Within GGA-PBEsol, BaEu$_3$Zn$_2$ (space group P4mm) is found to have a transverse speed of sound in a polycrystal of 1.555 km/s and an elastic Debye temperature of 162.5 K.
Within GGA-PBEsol, Ag2CdSiSe2Te2 (space group C2) is found to have a transverse speed of sound in a polycrystal of 1.605 km/s and an elastic Debye temperature of 178.1 K.
Within GGA-PBEsol, ZrSn$_2$SiO$_8$ (space group Cmm2) is found to have a transverse speed of sound in a polycrystal of 4.206 km/s and an elastic Debye temperature of 624.6 K.
Within r²SCAN+rVV10, ordered Mg$_{0.5}$Cd$_{0.25}$Zn$_{0.25}$O (space group Pmmm) is found to have a transverse speed of sound in a polycrystal of 3.899 km/s and an elastic Debye temperature of 592.0 K.
ordered Hf$_{0.5}$Ti$_{1.5}$Zr$_2$N (space group Fmmm) was studied in PET-MAD-S 1.6 (machine-learned potential), where its transverse speed of sound in a polycrystal equals 2.989 km/s and its elastic Debye temperature equals 387.6 K.
MgCdZnSe$_2$S (space group C2) was studied in PET-OMAD-S (machine-learned potential), where its transverse speed of sound in a polycrystal equals 2.010 km/s and its elastic Debye temperature equals 232.5 K.
Within PET-OMAD-S (machine-learned potential), SrCa$_2$Mg$_6$N$_6$ (space group P-31m) is found to have a transverse speed of sound in a polycrystal of 4.946 km/s and an elastic Debye temperature of 683.3 K.
Within PET-OMat-S (machine-learned potential), CuAgHgSnSe2Te2 (space group C2) is found to have a transverse speed of sound in a polycrystal of 1.541 km/s and an elastic Debye temperature of 165.8 K.
Within HSE06 hybrid DFT, YRhCoP2 (space group I-4m2) (remark: not the ground state) is found to have a transverse speed of sound in a polycrystal of 3.691 km/s and an elastic Debye temperature of 495.7 K.
Within MACE-MPA-0 (machine-learned potential), Au2Ag8InSb (space group C2/m) is found to have a transverse speed of sound in a polycrystal of 1.292 km/s and an elastic Debye temperature of 163.0 K.
Ag8InSn3 (space group Imm2) was studied in SevenNet-0 (machine-learned potential), where its transverse speed of sound in a polycrystal equals 0.978 km/s and its elastic Debye temperature equals 121.5 K.
ordered BaS$_{0.25}$Se$_{0.75}$ (space group Cmmm) was studied in GGA-PBEsol, where its transverse speed of sound in a polycrystal equals 2.178 km/s and its elastic Debye temperature equals 222.0 K.
ordered In$_{0.5}$Al$_{0.5}$P$_{0.5}$Sb$_{0.5}$ (space group Pmc2$_1$) was studied in PET-MAD-S 1.6 (machine-learned potential), where its transverse speed of sound in a polycrystal equals 2.475 km/s and its elastic Debye temperature equals 273.2 K.
Within GAM, ordered Ta$_{0.75}$Nb$_{0.25}$CoSi (space group P-43m) is found to have a transverse speed of sound in a polycrystal of 3.680 km/s and an elastic Debye temperature of 500.0 K.
MgY$_3$O (space group Pm-3m) was studied in HISS, where its transverse speed of sound in a polycrystal equals 3.510 km/s and its elastic Debye temperature equals 408.4 K.
Ni$_2$Co$_3$ (space group R-3m) was studied in GGA-PBEsol, where its transverse speed of sound in a polycrystal equals 3.616 km/s and its elastic Debye temperature equals 549.6 K.